Computed values

BeCu₂GeS₄ (space group #5) by B3PW91 → calculated band gap 2.70 eV
B₇NSb₆ (space group #119) by PET-OMat-S (machine-learned potential) (remark: without LO-TO splitting) → top optical phonon 688 cm⁻¹
Y3MnAl3SiGe (space group P-6), spins alternating (0001) planes by DFT-HSE06 → calculated band gap 0.00 eV
Ga₂AlSbSe₃ (space group #8) by PET-MAD-S 1.6 (machine-learned potential) → energy of formation -0.61 eV per atom